First-principles data

La5Tl3 (I4/mcm); r2SCAN; product of resistivity and electron mean free path along the least favourable axis 54.4 ×10⁻¹⁶ Ω m²; spin polarization of the current 13 %
Ru3B (Cmcm); r2SCAN; average Bader charge of Ru 0.03 e; average Bader charge of B -0.08 e